anticotunnite Li2O: calculated and measured properties

Bulk modulus. Calculations give 81 GPa with DFT-r2SCAN. Measurements give 188 GPa (anti-cottunite).